Calculated properties

formula & symmetry & system & functional & remark & E$_{form}$ [eV] \\
\hline
BiPd$_4$Pt$_4$ & I4/mmm, #139 & neutral hydrogen in an interstitial position, 27 atoms per supercell, pure elements as reference & PET-OMAD-S (machine-learned potential) & - & 0.02 \\
ordered NiSe$_{1.5}$S$_{0.5}$ & - & neutral antisite selenium on the nickel sublattice (next to 2 S and 4 Se) in a sheet, 36 atoms per supercell, pure elements as reference & WC & doubtful: it includes the strain energy of another functional's geometry & 1.44 \\
Al4Nb3C6 & R-3m & neutral Al-on-Nb antisite (site 1 of 2), 52-atom cell, from the pure elements & HSE06 & doubtful: it includes the strain energy of another functional's geometry & 2.45 \\
Sn$_4$Fe$_3$ & C2/m, #12 & neutral tin self-interstitial, Fe-rich limit, 28-atom supercell & r2SCAN & doubtful: it includes the strain energy of another functional's geometry & 2.78 \\
MgZrPdAg & F-43m & neutral Mg vacancy, 32-atom cell, from the pure elements & PET-OMat-S (machine-learned potential) & - & 2.13 \\
rock-salt SnSe & Fm-3m, #225 & neutral antisite tin on the selenium sublattice, Sn-rich limit, 32-atom supercell & LAK & - & 1.45 \\
InPd$_5$Sc$_6$ & C2/m, #12 & neutral palladium vacancy (site 1 of 3), 24 atoms per supercell, pure elements as reference & PBEsol & - & 2.23 \\
AgCu2AsS4 & I-42m & neutral H interstitial, 40-atom cell, from the pure elements & HSE06 & doubtful: it includes the strain energy of another functional's geometry & 1.41 \\